Calculated properties

Formula & Case & Method & Remark & Result \\
\hline
S substituting for Cu at the coincidence interface of Al-terminated θ-CuAl2(001) with Ti(0001) & one solute atom per 1.08 nm², matched at 3:15 surface cells, rotated by 15°, Ti strained by 0.1% and -3.6% & GGA-PBEsol & not checked against measurements; an idealized interface, with no sites tried inside the Ti; the partner has distorted; the interface was relaxed in a higher electronic state; the solute relaxes over 1 Å off that site & segregation energy from a substitutional site in bulk CuAl2 (negative if bound) (most stable site) -2.48 eV \\
gaseous SiOF & name: fluorooxosilicon & PBE0-D3(BJ)//ωB97X-D3(BJ) & not checked against measurements & vertical ionization energy 11.02 eV; vertical electron affinity 2.49 eV; adiabatic electron affinity 2.80 eV; anion vertical detachment energy 3.10 eV \\
adsorbate-free Cu (111) facet & Ti atom (in C6H18N3Ti; bonded to 3 N, and to 3 Cu of the surface) of the adsorbed product of the step Ti(NMe2)4 → Ti(NMe2)3* + NMe2*, areal coverage of 1.14 per square nanometer & RPBE ΔSCF on r2SCAN+rVV10 geometries & not checked against measurements; the product may have lower forms; less sure for a transition metal in a compound & core-level Ti 2p3/2 binding-energy shift (relative to Ti bonded to 4 N in gaseous Ti(NMe2)4, after adding the adsorbate-free surface's work function) -0.60 eV \\
hexagonal NbSi$_{2}$ & - & GGA-PBEsol & not checked against measurements & ballistic conductance per area (across the (0001) plane) 0.369 ×10¹⁵ S/m²; ballistic conductance per area (across the (10-10) plane) 0.364 ×10¹⁵ S/m²; ballistic conductance per area (across the (11-20) plane) 0.375 ×10¹⁵ S/m²; ballistic conductance per area (across the (10-11) plane) 0.392 ×10¹⁵ S/m²; ballistic conductance per area (mean over all planes) 0.385 ×10¹⁵ S/m² \\
tBuCOOH adsorbed on β-Si3N4(0001) with 6.0 F and 6.0 NH per nm² & intact molecule, surface coverage 0.67 nm^-2 & r2SCAN+rVV10 & not checked against measurements & adsorption energy (negative if bound) -0.81 eV \\
low-density amorphous InGaZnO$_{4}$ (5.24 g/cm³) & O atom (neighbours Ga at 1.86 Å (which has 4 O), Ga at 1.86 Å (4 O), In at 2.11 Å (5 O)), quenched sample no. 1, free of defects, convolved with a 1 eV broadening function, energies calibrated on the observed peak of ZnO & LAK with a full core hole on r2SCAN geometries & not checked against measurements; a learned potential made the glass & peak cross-section of the O K-edge absorption (1st of 2 peaks) 0.88 Mb; peak cross-section of the O K-edge absorption (2nd of 2 peaks) 1.11 Mb \\
amorphous In-Ga oxide (In:Ga = 1:2) & In atom (bonded to 4 O at 2.05 to 2.12 Å), defect-free, quenched sample 1 & LAK on r2SCAN geometries & such values missed their lab check, which had only other elements; a learned potential made the glass & quadrupole coupling C_Q of ¹¹⁵In -237 MHz \\
the reaction Al(C2H5)2Br* → Al(C2H5)Br* + C2H5* on Al/Sc-terminated Al3Sc(111) & - & harmonic transition-state theory on rev-vdW-DF2 & this method missed its lab check on barriers & log10 of the forward rate constant in s⁻¹ (200 °C) 6.6; log10 of the forward rate constant in s⁻¹ (300 °C) 7.5; log10 of the forward rate constant in s⁻¹ (400 °C) 8.2; log10 of the backward rate constant in s⁻¹ (300 °C, per site at unit coverages) 7.3; log10 of the reaction probability per collision from the gas (300 °C) 0.0 \\